Relaxed structures from a DFT study of these cases:
- N on O's site with added F near the interface of amorphous Al2O3 on amorphous InGaZnO4
- N on O's site near the interface of amorphous Al2O3 on amorphous InGaZnO4

They can include metastable forms and reference structures, such as a clean host or a free molecule. Learned potentials proposed many of the starting structures, and made any amorphous part.

A periodic cell (Al52FGa20In20NO157Zn20, charge +5, net moment 1 μB), relaxed in r2SCAN:
271
Lattice="11 0 0 0 11 0 0 0 25.6374" pbc="T T T"
Ga 8.305 3.715 0.277
O 7.545 9.478 0.269
O 0.259 9.903 0.278
In 2.593 3.918 0.557
Zn 6.923 0.252 0.743
Zn 3.536 0.475 0.717
O 5.659 7.179 0.685
Ga 5.698 5.292 1.077
O 9.012 5.258 1.117
In 9.388 9.081 1.057
O 5.789 3.235 1.174
In 10.961 6.115 1.181
In 3.564 7.495 1.167
O 1.385 7.7 1.199
O 3.847 5.35 1.455
O 9.093 2.606 1.565
Zn 10.979 2.892 1.65
O 0.44 0.967 1.785
O 3.145 2.134 1.769
O 3.277 9.84 1.764
Zn 1.407 9.625 1.884
O 0.961 4.432 2.248
O 5.733 0.271 2.409
Ga 5.537 2.107 2.53
O 9.617 7.519 2.532
O 8.732 10.617 2.458
O 6.421 5.606 2.865
Zn 8.422 5.851 2.897
Ga 10.304 0.339 3.057
O 4.317 7.734 3.176
Zn 8.656 2.936 3.37
Ga 2.763 2.005 3.549
O 0.301 9.733 3.509
In 4.239 9.91 3.618
O 6.988 2.174 3.739
Zn 4.914 4.777 3.849
O 1.024 6.731 3.785
O 4.495 2.755 3.956
Ga 1.39 4.902 4.002
Ga 10.652 7.958 3.991
In 7.355 10.994 4.102
O 9.331 4.472 4.32
Zn 2.855 7.158 4.312
In 6.093 7.419 4.309
O 9.95 1.514 4.428
O 2.893 0.425 4.529
O 1.597 2.996 4.544
O 3.195 5.232 4.616
O 6 9.497 4.623
O 8.033 7.017 4.948
Zn 1.44 9.987 5.065
O 2.96 8.834 5.249
Zn 10.701 3.267 5.326
Ga 5.826 2.546 5.392
O 6.184 4.371 5.455
O 8.689 10.114 5.551
O 10.714 8.214 5.798
O 6.761 1.078 5.935
In 8.212 5.146 5.937
O 0.808 4.891 5.96
O 5.313 6.987 6.219
In 9.79 0.626 6.421
In 2.717 3.96 6.367
Zn 2.901 0.805 6.555
O 4.337 2.474 6.627
In 8.706 8.316 6.644
Zn 0.354 6.578 6.736
O 0.823 10.814 6.723
O 9.923 2.675 7.031
In 3.867 8.177 7.038
Zn 5.58 5.29 7.188
O 9.43 6.37 7.344
O 4.232 10.405 7.421
In 6.438 10.799 7.463
O 2.109 2.358 7.692
O 3.717 5.244 7.728
O 1.727 7.73 7.681
O 7.375 4.544 7.799
Ga 0.826 9.376 7.888
O 7.122 8.902 7.99
O 8.475 0.545 8.103
Ga 4.189 2.204 8.502
In 7.956 2.608 8.49
O 10.119 9.152 8.623
O 6.016 1.643 8.667
In 0.296 3.052 8.665
Zn 8.766 5.516 8.953
O 4.295 8.259 9.135
Ga 3.943 10.105 9.331
O 1.951 9.745 9.384
O 1.413 4.598 9.51
Ga 3.236 4.992 9.462
O 9.412 3.786 9.58
O 3.582 0.883 9.682
O 10.973 1.269 9.719
O 5.794 5.929 9.704
Zn 2.023 7.734 9.69
In 6.356 8.165 9.807
In 9.383 -0.001 9.915
O 4.018 3.395 9.924
Zn 1.667 0.55 10.119
O 8.33 7.104 10.13
Ga 9.945 8.037 10.138
O 5.647 10.182 10.424
Zn 6.17 1.099 10.546
O 6.51 4.062 10.463
O 8.047 1.496 10.622
N 6.415 5.256 10.63
O 0.383 7.068 10.574
O 3.063 6.41 10.722
O 9.7 9.482 11.316
Ga 3.448 2.558 11.517
In 1.144 5.297 11.518
In 9.215 2.896 11.596
O 2.126 1.334 11.812
Ga 4.022 7.497 11.905
O 3.333 9.284 11.949
Zn 7.854 6.369 11.956
O 5.862 7.742 12.009
O 0.03 3.643 12.134
O 5.025 1.56 12.173
O 2.914 4.125 12.286
Zn 4.895 10.441 12.317
O 8.411 4.655 12.49
O 10.033 1.257 12.91
Ga 0.881 1.321 13.129
Ga 9.773 9.014 13.105
O 8.276 7.851 13.195
O 0.514 8.246 13.428
Ga 2.125 9.224 13.354
O 3.384 7.035 13.527
Ga 5.862 2.213 13.679
F 5.482 4.039 13.689
Zn 3.59 5.034 13.735
O 0.781 5.542 13.656
Ga 6.571 8.356 13.718
O 7.637 2.446 13.908
Al 0.1 3.961 13.886
O 6.081 10.166 13.898
O 1.412 10.792 14.013
Al 8.078 4.178 14.114
O 1.102 2.636 14.369
O 9.492 9.972 14.613
Al 0.63 6.937 14.663
In 9.252 1.099 14.868
O 9.631 3.877 14.884
O 7.444 5.561 15.018
O 3.043 9.17 15.013
O 5.726 7.607 15.239
O 5.229 1.514 15.267
Al 3.634 7.495 15.377
O 4.111 5.695 15.527
O 10.161 7.186 15.578
Al 6.076 10.941 15.552
Al 1.955 10.419 15.743
O 1.951 6.762 15.779
O 3.06 3.458 15.859
Al 5.834 5.726 15.88
Al 9.839 8.951 16.034
O 7.703 0.33 16.141
Al 1.399 2.52 16.149
Al 8.591 6.493 16.131
O 2.288 1.013 16.32
Al 2.415 5.072 16.278
O 10.557 1.873 16.432
Al 4.562 2.767 16.444
O 8.196 8.273 16.374
O 0.461 9.619 16.41
O 0.713 4.268 16.475
Al 9.898 3.578 16.742
O 5.812 4.058 16.672
O 5.491 9.78 16.737
Al 6.524 8.276 16.942
O 8.114 2.736 17.219
O 8.914 5.103 17.204
O 6.697 6.423 17.347
O 3.959 7.699 17.313
Al 7.308 4.222 17.629
O 2.712 10.13 17.656
Al 7.874 1.085 17.763
O 4.314 1.925 17.933
Al 4.212 9.34 17.892
O 2.582 5.236 18.009
O 1.529 2.515 18.135
Al 0.959 9.55 18.129
Al 2.634 1.038 18.181
Al 2.777 6.916 18.408
O 10.272 3.453 18.582
Al 1.118 4.28 18.595
O 1.365 7.917 18.621
O 10.18 9.043 18.61
O 6.476 0.497 18.669
O 9.322 0.734 18.723
Al 10.876 1.749 18.748
O 6.735 8.516 18.718
O 0.876 0.162 18.889
O 0.077 5.703 18.966
Al 7.189 6.788 19.161
O 7.446 4.708 19.326
Al 9.415 4.985 19.299
Al 10.676 7.394 19.251
O 8.93 6.802 19.399
Al 5.126 1.506 19.488
O 4.551 9.348 19.673
Al 9.468 10.258 19.695
Al 6.384 9.96 19.843
O 3.362 0.879 19.887
O 3.477 6.772 20.007
O 1.83 4.207 20.345
O 5.949 6.382 20.365
O 0.407 1.863 20.528
O 5.967 2.799 20.474
O 7.991 10.167 20.567
Al 0.962 0.156 20.78
Al 6.123 4.615 20.808
Al 4.848 7.753 20.821
O 5.571 0.35 20.917
O 2.105 9.76 20.896
O 9.72 4.63 21.024
Al 2.933 5.428 20.987
Al 3.789 10.507 20.982
O 0.125 7.431 21.052
O 10.46 10.267 21.12
Al 1.303 2.968 21.5
O 6.194 8.775 21.503
O 4.331 4.564 21.649
Al 6.561 1.652 21.845
Al 10.988 5.645 21.899
Al 1.741 8.251 21.866
O 1.729 6.322 22.031
O 3.605 8.201 22.099
Al 7.588 9.6 22.195
O 8.225 2.295 22.272
O 7.144 4.829 22.328
Al 8.778 4.093 22.435
O 2.687 2.411 22.515
O 0.987 0.422 22.592
O 0.52 4.002 22.684
O 3.874 10.916 22.797
Al 4.112 3.36 22.943
Al 10.595 10.21 22.93
O 9.062 9.044 23.035
O 7.001 0.097 23.075
O 5.58 2.387 23.158
O 9.772 5.922 23.155
O 0.776 8.83 23.322
Al 2.466 0.824 23.35
O 5.005 6.402 23.648
Al 6.57 5.75 23.74
Al 4.154 7.885 23.724
Al 9.262 7.436 23.827
Al 5.347 10.817 23.796
Al 8.635 1.618 23.885
O 9.977 0.492 24.228
O 9.319 3.488 24.197
O 7.562 7.154 24.248
O 5.354 9.113 24.299
Al 0.103 3.909 24.367
O 4.029 3.471 24.716
O 2.827 8.028 24.845
O 2.147 0.504 25.015
Al 5.685 2.629 25.041
O 6.711 4.604 25.125
Al 1.043 8.379 25.069
O 7.47 1.943 25.207
O 5.177 0.797 25.284
O 1.012 5.119 25.261
O 10.271 7.646 25.277
Al 6.544 8.214 25.252
O 0.602 2.558 25.381
Al 0.438 0.73 25.531

A periodic cell (Al52FGa20In20NO157Zn20, charge +6), relaxed in HSE06:
271
Lattice="11 0 0 0 11 0 0 0 25.6374" pbc="T T T"
Ga 8.292 3.682 0.281
O 7.514 9.443 0.272
O 0.234 9.904 0.263
In 2.599 3.914 0.531
Zn 6.856 0.228 0.578
O 5.622 7.191 0.644
Zn 3.524 0.461 0.652
Ga 5.721 5.313 1.023
In 9.374 9.032 0.969
O 9.041 5.223 1.083
In 10.958 6.111 1.091
In 3.549 7.475 1.124
O 5.87 3.21 1.196
O 1.38 7.682 1.161
O 3.881 5.302 1.51
O 9.041 2.605 1.638
Zn 10.929 2.927 1.628
O 3.242 9.864 1.746
O 0.457 0.999 1.753
O 3.241 2.127 1.782
Zn 1.383 9.593 1.837
O 0.941 4.475 2.222
O 5.72 0.236 2.305
Ga 5.452 2.06 2.501
O 9.621 7.508 2.494
O 8.814 10.508 2.458
O 6.422 5.654 2.813
Zn 8.431 5.81 2.834
Ga 10.341 0.341 2.998
O 4.262 7.737 3.143
Zn 8.539 2.838 3.438
Ga 2.749 2.042 3.542
O 0.338 9.755 3.51
Zn 4.796 4.794 3.649
In 4.174 9.914 3.571
O 6.889 1.962 3.832
O 1.032 6.783 3.829
Ga 10.66 7.993 3.932
In 7.323 10.857 3.856
O 4.492 2.78 3.971
Ga 1.381 4.947 3.966
In 6.038 7.407 4.231
O 9.203 4.432 4.323
O 9.945 1.464 4.398
Zn 2.851 7.187 4.359
O 1.558 3.043 4.471
O 2.918 0.488 4.553
O 3.169 5.245 4.628
O 5.932 9.521 4.556
O 7.944 7.072 4.952
Zn 1.462 10.123 5.053
O 2.942 8.907 5.231
Zn 10.678 3.303 5.271
Ga 5.842 2.66 5.396
O 6.134 4.483 5.351
O 10.549 8.254 5.744
O 8.285 10.257 5.71
O 0.762 4.936 5.909
In 8.128 5.204 5.91
O 5.233 7.052 6.145
In 9.743 0.641 6.349
O 7.066 1.718 6.372
In 2.654 4.002 6.367
Zn 3.002 0.94 6.576
In 8.615 8.302 6.591
O 4.371 2.524 6.721
Zn 0.275 6.624 6.666
O 0.684 10.771 6.709
O 9.877 2.711 6.958
Zn 5.452 5.34 7.041
In 3.914 8.328 6.982
O 9.362 6.362 7.338
O 4.423 10.482 7.349
In 6.657 10.886 7.278
O 1.88 2.381 7.443
O 1.732 7.738 7.617
O 7.223 4.65 7.795
O 3.683 5.177 7.796
Ga 0.832 9.354 7.858
O 7.187 8.987 8.011
O 8.625 0.548 8.138
In 7.945 2.634 8.147
Ga 4.492 2.249 8.577
In 0.23 3.009 8.579
O 10.184 9.073 8.693
O 6.192 1.612 8.85
Zn 8.66 5.47 8.937
O 4.393 8.308 9.056
Ga 4.002 10.19 9.243
O 2.016 9.759 9.312
O 3.51 0.957 9.465
O 9.291 3.66 9.528
Ga 3.195 4.901 9.53
Zn 2.087 7.702 9.628
O 1.417 4.368 9.654
In 6.384 8.398 9.803
O 10.919 1.337 9.898
In 9.465 10.795 9.851
O 4.184 3.417 9.987
Zn 1.677 0.56 10.081
O 8.294 7.122 10.124
Ga 10.017 7.935 10.184
O 0.448 6.924 10.491
O 5.544 10.232 10.467
O 3.187 6.421 10.633
Zn 6.376 1.008 10.672
O 6.334 5.23 10.785
O 8.217 0.935 11.002
O 6.989 3.25 11.28
In 9.587 2.394 11.425
N 6.949 4.435 11.445
O 9.814 9.344 11.375
Ga 3.477 2.573 11.527
In 1.022 5.189 11.572
O 2.136 1.364 11.761
Ga 4.065 7.481 11.882
Zn 7.779 6.873 11.975
O 5.921 7.805 11.979
O 3.331 9.231 11.953
O 4.982 1.519 12.209
O 2.853 4.136 12.246
O 10.525 3.922 12.337
O 7.708 4.93 12.417
Zn 4.774 10.479 12.37
O 10.206 1.07 12.992
Ga 1.036 1.203 13.21
Ga 9.863 9.122 13.217
O 8.276 8.038 13.35
Ga 2.213 9.07 13.425
O 3.412 7.054 13.508
O 0.537 8.227 13.482
Ga 5.829 2.135 13.72
F 5.444 3.972 13.673
Zn 3.505 5.047 13.731
O 0.839 5.549 13.674
O 7.606 2.423 13.89
Ga 6.557 8.477 13.85
O 6.014 10.238 13.95
O 1.611 10.713 14.026
Al 0.094 4.016 14.119
Al 7.952 4.119 14.172
O 1.135 2.627 14.288
Al 0.613 6.929 14.719
O 9.573 9.985 14.773
In 9.266 1.073 14.897
O 9.504 3.881 14.875
O 7.422 5.577 14.994
O 3.148 9.132 15.062
O 5.196 1.523 15.324
O 5.714 7.609 15.266
Al 3.66 7.467 15.438
O 4.113 5.678 15.508
O 10.157 7.178 15.646
Al 6.043 10.967 15.632
O 3.05 3.467 15.846
O 1.97 6.765 15.779
Al 2.056 10.383 15.785
Al 5.826 5.73 15.895
O 7.677 0.372 16.144
Al 1.4 2.523 16.104
O 0.649 4.282 16.118
Al 8.565 6.51 16.167
Al 9.889 8.939 16.229
O 2.279 1.019 16.318
Al 2.366 5.065 16.26
O 10.553 1.907 16.386
O 8.184 8.284 16.386
O 0.573 9.566 16.398
Al 4.539 2.796 16.481
Al 9.853 3.581 16.736
O 5.816 4.063 16.669
O 5.492 9.756 16.764
Al 6.532 8.271 16.979
O 8.105 2.75 17.236
O 8.89 5.096 17.193
O 6.706 6.418 17.338
O 3.955 7.653 17.355
O 2.761 10.147 17.646
Al 7.297 4.233 17.653
Al 7.852 1.103 17.776
Al 4.219 9.299 17.917
O 4.29 1.967 17.969
O 2.504 5.211 17.983
O 1.516 2.584 18.072
Al 1.018 9.555 18.122
Al 2.626 1.067 18.181
O 10.297 3.481 18.54
Al 2.751 6.878 18.451
O 10.167 9.062 18.464
O 1.381 7.935 18.64
O 6.449 0.507 18.657
O 9.33 0.746 18.677
Al 10.879 1.768 18.71
Al 1.129 4.286 18.749
O 6.697 8.498 18.737
O 0.893 0.193 18.826
O 0.081 5.723 18.888
Al 7.187 6.779 19.179
O 7.441 4.733 19.33
Al 9.427 5.04 19.256
O 8.924 6.832 19.31
Al 10.687 7.408 19.296
Al 5.107 1.503 19.516
Al 9.469 10.257 19.63
O 4.538 9.338 19.68
O 3.343 0.86 19.89
Al 6.363 9.963 19.853
O 3.471 6.728 20.036
O 1.854 4.235 20.418
O 5.952 6.383 20.383
O 0.448 1.895 20.462
O 5.974 2.806 20.471
O 7.997 10.161 20.508
Al 0.968 0.174 20.73
Al 6.133 4.618 20.83
Al 4.85 7.752 20.817
O 2.051 9.74 20.849
O 5.575 0.358 20.918
O 9.756 4.71 20.965
O 0.087 7.454 21.021
Al 3.733 10.448 20.976
Al 2.938 5.462 21.136
O 10.444 10.33 21.055
Al 1.276 2.97 21.528
O 6.204 8.793 21.485
O 4.371 4.567 21.695
Al 6.597 1.68 21.832
Al 0.047 5.766 21.842
Al 1.651 8.158 21.786
O 3.599 8.265 22.047
O 1.805 6.283 22.205
Al 7.604 9.627 22.151
O 8.259 2.348 22.256
O 7.186 4.845 22.324
Al 8.874 4.184 22.417
O 0.976 0.463 22.534
O 2.668 2.45 22.555
O 0.4 3.955 22.659
O 3.844 10.935 22.762
Al 10.602 10.223 22.863
O 7.017 0.118 23.034
Al 4.124 3.353 22.953
O 9.063 9.07 23.005
O 9.777 5.907 23.124
O 5.589 2.379 23.153
Al 2.444 0.833 23.316
O 0.77 8.859 23.288
O 5.047 6.489 23.634
Al 6.583 5.766 23.709
Al 4.13 7.939 23.67
Al 5.343 10.857 23.705
Al 9.274 7.444 23.751
Al 8.68 1.681 23.854
O 9.995 0.521 24.199
O 9.318 3.501 24.237
O 7.586 7.159 24.232
O 5.344 9.162 24.256
Al 0.103 3.914 24.35
O 4.062 3.488 24.732
O 2.836 8.066 24.838
O 2.122 0.513 24.979
Al 5.71 2.643 25.027
Al 1.046 8.398 25.009
O 6.693 4.612 25.113
O 5.162 0.812 25.224
O 7.486 1.942 25.176
O 1.051 5.101 25.237
O 10.282 7.638 25.217
Al 6.508 8.209 25.18
O 0.603 2.578 25.393
Al 0.421 0.742 25.496

A periodic cell (Al52FGa20In20NO157Zn20, charge +5, net moment 1 μB), relaxed in HSE06:
271
Lattice="11 0 0 0 11 0 0 0 25.6374" pbc="T T T"
Ga 8.292 3.689 0.28
O 7.518 9.445 0.272
O 0.238 9.908 0.262
In 2.597 3.922 0.529
Zn 6.857 0.229 0.588
O 5.625 7.195 0.638
Zn 3.524 0.48 0.668
Ga 5.717 5.318 1.024
In 9.378 9.034 0.976
O 9.036 5.234 1.074
In 10.959 6.117 1.1
In 3.553 7.482 1.127
O 5.863 3.217 1.196
O 1.384 7.689 1.154
O 3.875 5.318 1.491
O 9.042 2.618 1.636
Zn 10.932 2.932 1.631
O 0.451 1.003 1.749
O 3.222 2.148 1.778
Zn 1.387 9.595 1.839
O 3.245 9.875 1.751
O 0.935 4.486 2.223
O 5.727 0.245 2.31
Ga 5.479 2.069 2.511
O 9.631 7.508 2.501
O 8.812 10.513 2.453
O 6.428 5.664 2.804
Zn 8.436 5.806 2.838
Ga 10.343 0.338 2.996
O 4.277 7.747 3.14
Zn 8.56 2.845 3.447
Ga 2.757 2.056 3.544
O 0.339 9.756 3.509
In 4.182 9.924 3.576
Zn 4.828 4.801 3.683
O 6.907 1.973 3.83
O 1.06 6.798 3.805
Ga 10.671 7.986 3.943
In 7.341 10.87 3.878
O 4.503 2.778 3.969
Ga 1.389 4.962 3.965
In 6.055 7.422 4.23
O 9.217 4.449 4.315
O 9.949 1.467 4.385
Zn 2.876 7.19 4.374
O 2.924 0.501 4.548
O 1.558 3.06 4.458
O 3.18 5.246 4.627
O 5.943 9.533 4.556
O 7.951 7.081 4.965
Zn 1.478 10.133 5.041
O 2.956 8.918 5.226
Zn 10.7 3.308 5.273
O 6.143 4.488 5.324
Ga 5.843 2.667 5.404
O 10.555 8.235 5.75
O 8.314 10.256 5.706
O 0.766 4.96 5.902
In 8.158 5.213 5.92
O 5.21 7.051 6.119
In 9.758 0.649 6.348
O 7.065 1.712 6.361
In 2.654 4.025 6.382
Zn 2.992 0.952 6.596
In 8.628 8.309 6.625
O 4.373 2.542 6.728
Zn 0.253 6.619 6.715
O 0.702 10.777 6.694
O 9.877 2.713 6.929
Zn 5.462 5.347 7.023
In 3.93 8.349 6.988
O 4.411 10.498 7.344
In 6.661 10.901 7.301
O 1.849 2.395 7.399
O 9.337 6.363 7.384
O 1.747 7.745 7.608
O 7.209 4.633 7.745
O 3.706 5.19 7.797
Ga 0.849 9.361 7.846
O 7.153 8.995 7.995
O 8.637 0.559 8.13
In 7.952 2.643 8.141
Ga 4.518 2.259 8.584
In 0.225 3.025 8.58
O 10.183 9.07 8.637
O 6.204 1.59 8.838
Zn 8.509 5.473 9.016
O 4.394 8.332 9.062
Ga 4 10.215 9.246
O 2.013 9.772 9.311
O 3.486 0.983 9.433
O 9.323 3.67 9.465
Ga 3.244 4.907 9.537
O 1.468 4.368 9.619
Zn 2.106 7.716 9.618
In 6.392 8.442 9.831
In 9.502 10.789 9.83
O 10.92 1.346 9.878
O 4.224 3.42 10
Zn 1.667 0.58 10.087
O 8.286 7.224 10.1
Ga 10.025 7.93 10.14
O 0.458 6.918 10.443
O 5.529 10.277 10.469
O 6.658 5.18 10.618
O 3.184 6.426 10.638
Zn 6.405 1.094 10.708
O 8.226 0.779 11.041
O 7.232 3.118 11.199
O 9.943 9.347 11.332
In 9.439 2.426 11.393
Ga 3.49 2.577 11.536
N 6.923 4.316 11.509
In 1.051 5.197 11.524
O 2.159 1.35 11.779
Zn 7.71 6.723 11.918
Ga 4.051 7.478 11.899
O 5.898 7.793 11.969
O 3.321 9.233 11.975
O 4.981 1.53 12.235
O 10.586 3.876 12.224
O 2.865 4.141 12.24
Zn 4.784 10.484 12.365
O 7.786 4.848 12.479
O 10.18 1.179 12.995
Ga 9.84 9.059 13.14
Ga 1.009 1.233 13.197
O 8.259 7.988 13.247
Ga 2.174 9.101 13.421
O 3.417 7.03 13.523
O 0.531 8.202 13.476
O 0.83 5.514 13.649
Ga 5.834 2.148 13.739
Zn 3.511 5.028 13.748
F 5.404 3.962 13.774
Ga 6.563 8.443 13.811
O 6.017 10.211 13.947
O 7.604 2.423 13.964
Al 0.054 3.974 13.97
O 1.538 10.725 14.034
Al 7.953 4.141 14.166
O 1.141 2.658 14.292
Al 0.606 6.886 14.692
O 9.537 9.972 14.666
O 9.534 3.937 14.85
In 9.24 1.074 14.877
O 7.406 5.564 15.044
O 3.089 9.128 15.067
O 5.199 1.507 15.339
O 5.715 7.612 15.261
Al 3.639 7.463 15.427
O 4.101 5.68 15.537
O 10.132 7.16 15.589
Al 6.046 10.949 15.622
O 1.948 6.746 15.773
Al 1.999 10.383 15.793
O 3.046 3.458 15.861
Al 5.812 5.725 15.922
Al 1.382 2.53 16.111
Al 9.859 8.927 16.085
O 7.687 0.328 16.152
Al 8.556 6.494 16.172
O 2.248 1.015 16.324
O 0.661 4.274 16.256
Al 2.365 5.057 16.282
O 10.536 1.91 16.355
O 8.188 8.281 16.379
O 0.493 9.583 16.418
Al 4.535 2.784 16.492
Al 9.883 3.595 16.723
O 5.796 4.062 16.716
O 5.475 9.758 16.768
Al 6.527 8.278 16.974
O 8.103 2.733 17.218
O 8.889 5.09 17.208
O 3.941 7.66 17.349
O 6.698 6.435 17.354
O 2.717 10.135 17.646
Al 7.302 4.206 17.657
Al 7.858 1.09 17.772
Al 4.191 9.306 17.908
O 4.271 1.942 17.974
O 2.526 5.214 18.003
O 1.504 2.562 18.102
Al 0.961 9.544 18.146
Al 2.602 1.051 18.189
Al 2.75 6.883 18.454
O 10.28 3.471 18.552
O 1.375 7.925 18.64
O 10.183 9.058 18.593
O 6.45 0.509 18.662
O 9.326 0.749 18.698
Al 10.871 1.771 18.746
Al 1.117 4.29 18.711
O 6.71 8.512 18.736
O 0.878 0.189 18.854
O 0.071 5.722 18.901
Al 7.184 6.787 19.174
O 7.435 4.713 19.335
Al 9.422 5.029 19.264
O 8.914 6.816 19.334
Al 10.676 7.407 19.323
Al 5.094 1.491 19.518
O 4.533 9.336 19.673
Al 9.465 10.272 19.673
Al 6.361 9.966 19.849
O 3.332 0.843 19.901
O 3.47 6.739 20.042
O 1.843 4.241 20.406
O 5.95 6.382 20.376
O 0.438 1.892 20.495
O 5.961 2.798 20.474
O 7.982 10.179 20.531
Al 0.961 0.173 20.756
Al 6.133 4.614 20.817
Al 4.85 7.752 20.813
O 5.567 0.35 20.923
O 2.035 9.732 20.863
O 9.754 4.699 20.978
O 0.082 7.441 21.047
Al 3.723 10.429 20.986
Al 2.935 5.46 21.124
O 10.424 10.361 21.104
Al 1.284 2.982 21.524
O 6.203 8.787 21.487
O 4.369 4.567 21.687
Al 6.588 1.674 21.829
Al 1.645 8.152 21.796
Al 0.053 5.753 21.852
O 3.604 8.284 22.046
O 1.817 6.282 22.21
Al 7.596 9.625 22.162
O 8.249 2.345 22.258
O 7.177 4.844 22.321
Al 8.861 4.179 22.418
O 2.672 2.45 22.549
O 0.983 0.453 22.564
O 0.423 3.967 22.666
O 3.843 10.935 22.772
Al 4.126 3.356 22.948
Al 10.598 10.226 22.89
O 7.015 0.12 23.045
O 9.054 9.068 23.022
O 9.781 5.899 23.138
O 5.586 2.377 23.155
Al 2.451 0.842 23.327
O 0.764 8.852 23.299
O 5.042 6.492 23.625
Al 6.577 5.767 23.706
Al 4.133 7.946 23.668
Al 5.342 10.862 23.713
Al 9.276 7.44 23.757
Al 8.67 1.677 23.855
O 9.987 0.523 24.213
O 9.314 3.5 24.23
O 7.585 7.155 24.23
O 5.351 9.165 24.256
Al 0.097 3.926 24.351
O 4.059 3.492 24.727
O 2.842 8.076 24.838
O 2.127 0.53 24.992
Al 5.706 2.647 25.029
Al 1.049 8.398 25.016
O 6.688 4.613 25.109
O 5.162 0.816 25.232
O 7.482 1.946 25.181
O 1.047 5.11 25.239
O 10.279 7.64 25.226
Al 6.515 8.211 25.179
O 0.595 2.587 25.391
Al 0.423 0.75 25.499
